Compound & Symmetry & Case & Theory & Result \\
\hline
tetragonal BaPbO3 & - & -1% biaxial strain in the (100) plane & MACE-MPA-0 (machine-learned potential) & total energy per atom referenced to zero strain 1.909 meV atom⁻¹; mean in-plane stress (negative in compression) -1.896 GPa \\
Ba2Cu2STeSe & #8 & +2% biaxial strain in the (001) plane, other dimensions held & r2SCAN+D3(BJ)-ATM & total energy per atom referenced to zero strain 6.967 meV atom⁻¹; mean in-plane stress (negative in compression) 2.064 GPa \\
zinc-blende CdSe & F-43m & +2.4% biaxial strain in the (110) plane & PBEsol & total energy per atom referenced to zero strain 7.769 meV atom⁻¹; mean in-plane stress (negative in compression) 1.857 GPa \\
chalcopyrite AgGaS2 & #122 & -3% biaxial strain in the (110) plane & PET-OMat-S (machine-learned potential) & total energy per atom referenced to zero strain 12.22 meV atom⁻¹; mean in-plane stress (negative in compression) -3.001 GPa \\
ordered BeS0.5Te0.5 & #122 & +2.4% biaxial strain in the (001) plane & r²SCAN & total energy per atom referenced to zero strain 8.481 meV atom⁻¹; mean in-plane stress (negative in compression) 3.007 GPa \\
rock-salt AlN & - & -1% biaxial strain in the (111) plane & PET-OMAD-S+D3(BJ) (machine-learned potential) & total energy per atom referenced to zero strain 3.858 meV atom⁻¹; mean in-plane stress (negative in compression) -7.728 GPa \\
rutile SnO2 & - & +3.6% biaxial strain in the (110) plane & rigid-ion Morse (force field) & total energy per atom referenced to zero strain 44.75 meV atom⁻¹; mean in-plane stress (negative in compression) 15.43 GPa \\
ordered Ga0.25Al0.75As0.5Sb0.5 & #156 & +1.12% shear strain between [0001] and [11-20] & PET-OMat-S (machine-learned potential) & total energy per atom referenced to zero strain 0.274 meV atom⁻¹; shear stress 0.293 GPa \\
MgSnN2 & #122 & +2% uniaxial strain along [100] & PET-MAD-S 1.6 (machine-learned potential) & total energy per atom referenced to zero strain 1.837 meV atom⁻¹; uniaxial stress σ (positive in tension) 2.138 GPa \\
BeHg3S4 & #121 & +1% biaxial strain in the (001) plane, other dimensions held & PET-OMAD-S (machine-learned potential) & total energy per atom referenced to zero strain 1.891 meV atom⁻¹; mean in-plane stress (negative in compression) 1.361 GPa \\
InSbS4 & #10 & -0.5% uniaxial strain along [010] & optPBE-vdW & total energy per atom referenced to zero strain 0.202 meV atom⁻¹; uniaxial stress σ (positive in tension) -0.488 GPa \\
Zr2PdAl3 & R-3m & +1.5% uniaxial strain along [1-100] & PET-OMat-S (machine-learned potential) & total energy per atom referenced to zero strain 2.104 meV atom⁻¹; uniaxial stress σ (positive in tension) 2.570 GPa \\